amorphous Si3N4, surface groups: 4.3 NH2/nm² + 4.3 NH/nm², reaction [C2H3O2]* + Hf(NMe2)4 → NMe2* + [C2H3O2]Hf(NMe2)3 (Hf(NMe2)4 = tetrakis(dimethylamido)hafnium) at a full inhibitor layer of acetic acid (bound by AcOH + NH2* → C2H3O2* + NH3; 4.3 per nm²), 1.16 nm² surface unit cell by ωB97M-V//r²SCAN+rVV10 (remark: not checked against measurements; an unconfirmed saddle; its edge-sharing tetrahedra may be unusually reactive; one patch of a glass that a learned potential made; the slab has a lower form) => transition-state energy (relative to the separated reactants) 0.61 eV, activation barrier (from the adsorbed state) 1.59 eV
amorphous SiO2 surface bearing 4.1 OH groups per nm², reaction O-H* + Hf(NMe2)4 → O-Hf(NMe2)3* + HNMe2 (Hf(NMe2)4 = tetrakis(dimethylamido)hafnium) at a full inhibitor layer of trimethoxy(propyl)silane (bound by Si(nPr)(OMe)3 + H* → SiC5H13O2* + CH4O; 2.8 per nm²), 1.45 nm² surface unit cell by optB88-vdW//r²SCAN+rVV10 (remark: not checked against measurements; from a constrained structure, not a true saddle; one patch of a glass that a learned potential made; the slab has a lower form) => transition-state energy (relative to the separated reactants) 1.51 eV, activation barrier (from the adsorbed state) 2.45 eV
amorphous HfO2 with 6.7 OH per nm², carrying the product of O-H* + RuCp2 → O-Ru(C5H5)* + CpH, reaction Ru(C5H5)* + H2 → RuH(C5H5)* + H* (with that H on an atom that held the fragment), 1.19 nm² surface unit cell by r²SCAN+rVV10 (remark: not checked against measurements; one patch of a glass that a learned potential made) => transition-state energy (relative to the separated reactants) 0.50 eV, reaction energy (from the separated reactants to the adsorbed products) 0.47 eV
clean Ru(0001) surface, reaction HfCp(NMe2)3 → Hf(C5H5)(NMe2)2* + NMe2* (HfCp(NMe2)3 = (cyclopentadienyl)tris(dimethylamido)hafnium) at a full inhibitor layer of HCOOH (bound by HCOOH → CHO2* + ½ H2; 7.6 per nm²), 1.57 nm² surface unit cell by optB88-vdW//r²SCAN+rVV10 (remark: not checked against measurements; a structure isn't fully relaxed; from a constrained structure, not a true saddle; its electronic state is in doubt; the inhibitors move aside, over an unknown barrier) => transition-state energy (relative to the separated reactants) 4.10 eV, activation barrier (from the adsorbed state) 5.32 eV, shift of the transition-state energy by the inhibitor (inhibited less uninhibited surface, each at its best site) 5.81 eV
clean W(110) surface, reaction [C2H6N]* + AlMe2(OiPr) → Me* + [C2H6N]AlMe(OiPr) (AlMe2(OiPr) = isopropoxodimethylaluminium) at a full inhibitor layer of bis(dimethylamino)dimethylsilane (bound by SiMe2(NMe2)2 → SiC4H12N* + C2H6N*; 1.3 per nm²), 1.48 nm² surface unit cell by r²SCAN+rVV10 (remark: not checked against measurements; the top may be a constrained point on the way into the layer) => transition-state energy (relative to the separated reactants) 0.61 eV
clean Cu(111) surface, reaction Mo(cht)(CO)3 → Mo(cht)(CO)2* + CO* (Mo(cht)(CO)3 = tricarbonyl(cycloheptatriene)molybdenum), 0.88 nm² surface unit cell by rev-vdW-DF2//r²SCAN+rVV10 (remark: r2SCAN+rVV10 missed its lab check on barriers; a higher saddle may lie on the way) => transition-state energy (relative to the separated reactants) -0.44 eV
bare Mo(110), reaction [C5H7O2]* + MoCl5 → Cl* + [C5H7O2]MoCl4* at a full inhibitor layer of acetylacetone (enol) (bound by Hacac → C5H7O2* + ½ H2; 3.3 per nm²), 1.54 nm² cell by r²SCAN+rVV10 (remark: not checked against measurements; from a constrained structure, not a true saddle) => transition-state energy (relative to the separated reactants) -0.65 eV
amorphous Al2O3 surface bearing 7.2 OH groups per nm², reaction O-H* + MoOCl4 → O-MoOCl3* + HCl at a full inhibitor layer of bis(dimethylamino)dimethylsilane (bound by SiMe2(NMe2)2 + H* → SiC4H12N* + C2H7N; 1.8 per nm²), less one molecule per cell,, 1.11 nm² surface unit cell by optB88-vdW//r²SCAN+rVV10 (remark: not checked against measurements; one patch of a glass that a learned potential made; the slab has a lower form) => transition-state energy (relative to the separated reactants) -0.98 eV, activation barrier (from the adsorbed state) 0.05 eV, shift of the transition-state energy by the inhibitor (inhibited less uninhibited surface, each at its best site) 0.22 eV
GeSe2 (amorphous), reaction Se-Se + HF → Se-F + H-Se of one molecule with one Se-Se bond, minimum over the sampled bonds of this type by rev-vdW-DF2 on r²SCAN+rVV10 geometries (remark: barely checked against measurements; a learned potential made the glass; probably about 0.2 eV too low, to judge by coupled cluster on molecules) => transition-state energy (relative to the free gas and the empty glass) 0.81 eV
amorphous Ta2O5 surface bearing 4.7 OH groups per nm², reaction O-H* + MoCl5 → O-MoCl4* + HCl at a full inhibitor layer of butylphosphonic acid (bound by BuPO3H2 + OH* → PC4H10O3* + H2O; 4.7 per nm²), less one molecule per cell,, 1.27 nm² surface unit cell by r²SCAN+rVV10 (remark: not checked against measurements; from a constrained structure, not a true saddle; one patch of a glass that a learned potential made; the reference layer relaxed to a lower form; the slab has a lower form) => transition-state energy (relative to the separated reactants) 1.15 eV, activation barrier (from the adsorbed state) 2.43 eV, shift of the transition-state energy by the inhibitor (inhibited less uninhibited surface, each at its best site) 3.30 eV